## amorphous indium zinc oxide with an atomic In:Zn ratio of 2:1, O atom (bonded to 3 In; 3.30 Å from the defect) at interstitial H (charge +1; as a hydroxyl; nearest metals In at 2.6 Å, In at 2.6 Å, In at 2.9 Å, In at 3.4 Å and In at 3.5 Å)
r2SCAN results
remark: such values missed their lab check; a learned potential made the glass
quadrupole coupling C_Q of ¹⁷O: 4.20 MHz
field-gradient asymmetry η: 0.50

## amorphous gallium zinc oxide with an atomic Ga:Zn ratio of 1:5, O atom (bonded to 1 Ga and 2 Zn at 1.85 to 1.93 Å), pristine structure from quench run 4
HSE06 on r²SCAN geometries results
remark: such values missed their lab check; a learned potential made the glass
quadrupole coupling C_Q of ¹⁷O: 4.47 MHz

## amorphous In-Ga-Zn oxide (In:Ga:Zn = 1:3:6), O atom (bonded to 1 Ga and 3 Zn at 1.92 to 2.09 Å), defect-free, quenched sample 7
r2SCAN results
remark: such values missed their lab check; a learned potential made the glass
quadrupole coupling C_Q of ¹⁷O: 2.37 MHz
field-gradient asymmetry η: 0.21

## amorphous Ga-Zn oxide (Ga:Zn = 5:1), O atom (bonded to 3 Ga; 2.66 Å from the defect) at an O vacancy holding one H (charge +1; as H on metal; the missing O was bonded to 3 Ga; nearest metals Ga at 1.9 Å, Ga at 2.0 Å, Ga at 2.3 Å, Ga at 3.4 Å and Ga at 3.4 Å)
LAK on r²SCAN geometries results
remark: such values missed their lab check; a learned potential made the glass
quadrupole coupling C_Q of ¹⁷O: 5.13 MHz

## amorphous indium zinc oxide with an atomic In:Zn ratio of 1:5, O atom (bonded to 3 Zn at 1.88 to 1.94 Å), pristine structure from quench run 6
r2SCAN results
remark: such values missed their lab check; a learned potential made the glass; the sign means little, as η is near 1
quadrupole coupling C_Q of ¹⁷O: -2.72 MHz
field-gradient asymmetry η: 0.94

## amorphous oxide with a metal composition of In:Ga:Zn = 2:3:1, O atom (bonded to 1 In and 2 Ga; 3.52 Å from the defect) at an O vacancy holding one H (charge -1; as H on metal; the missing O was bonded to 1 In and 2 Ga; nearest metals In at 1.8 Å, Ga at 1.8 Å, Ga at 2.4 Å, Zn at 2.8 Å and In at 2.9 Å)
HSE06 on r²SCAN geometries results
remark: such values missed their lab check; a learned potential made the glass; metals trap two of the electrons, and in HSE06 such forms are almost never as stable as charge +1
quadrupole coupling C_Q of ¹⁷O: 5.94 MHz

## amorphous In-Zn oxide (In:Zn = 5:1), O atom (bonded to 3 In and 1 Zn; 3.02 Å from the defect) at an O vacancy holding one H (charge +1; as H on metal; the missing O was bonded to 2 In and 1 Zn; nearest metals Zn at 1.9 Å, In at 2.2 Å, In at 2.6 Å, Zn at 2.7 Å and In at 3.3 Å)
HSE06 on r²SCAN geometries results
remark: such values missed their lab check; a learned potential made the glass; includes a lasting rearrangement of the glass
quadrupole coupling C_Q of ¹⁷O: 2.87 MHz

## amorphous In-Ga-Zn oxide (In:Ga:Zn = 5:1:3), O atom (bonded to 2 In and 2 Zn at 2.03 to 2.32 Å), defect-free, quenched sample 6
r2SCAN results
remark: such values missed their lab check; a learned potential made the glass; the sign means little, as η is near 1
quadrupole coupling C_Q of ¹⁷O: 2.24 MHz
field-gradient asymmetry η: 0.94

## amorphous indium gallium oxide with an atomic In:Ga ratio of 1:1, O atom (bonded to 3 In; 2.45 Å from the defect) at an O vacancy (charge +2; the missing O was bonded to 3 In and 1 Ga; nearest metals In at 2.4 Å, In at 2.4 Å, Ga at 2.5 Å, In at 2.6 Å and Ga at 3.1 Å)
LAK on r²SCAN geometries results
remark: such values missed their lab check; a learned potential made the glass; includes a lasting rearrangement of the glass
quadrupole coupling C_Q of ¹⁷O: 3.75 MHz

## amorphous oxide with a metal composition of In:Ga:Zn = 10:1:1, O atom (bonded to 3 In; 3.97 Å from the defect) at interstitial H (charge +1; as a hydroxyl; nearest metals In at 2.5 Å, In at 2.6 Å, In at 2.6 Å, In at 2.8 Å and In at 3.1 Å)
HSE06 on r²SCAN geometries results
remark: such values missed their lab check; a learned potential made the glass; includes a lasting rearrangement of the glass
quadrupole coupling C_Q of ¹⁷O: 5.44 MHz

## In<sub>2</sub>O<sub>3</sub> with an amorphous structure, O atom (bonded to 3 In; 3.89 Å from the defect) at interstitial H (charge +1; as a hydroxyl; nearest metals In at 2.6 Å, In at 2.7 Å, In at 3.1 Å, In at 3.3 Å and In at 3.4 Å)
HSE06 on r²SCAN geometries results
remark: such values missed their lab check; a learned potential made the glass; includes a lasting rearrangement of the glass
quadrupole coupling C_Q of ¹⁷O: 5.80 MHz

## amorphous In-Ga oxide (In:Ga = 3:1), O atom (bonded to 4 In; 3.02 Å from the defect) at an O vacancy (charge +2; the missing O was bonded to 4 In; nearest metals In at 2.1 Å, In at 2.2 Å, In at 2.4 Å, In at 2.6 Å and In at 3.5 Å)
LAK on r²SCAN geometries results
remark: such values missed their lab check; a learned potential made the glass; the structure isn't a minimum in HSE06
quadrupole coupling C_Q of ¹⁷O: -1.84 MHz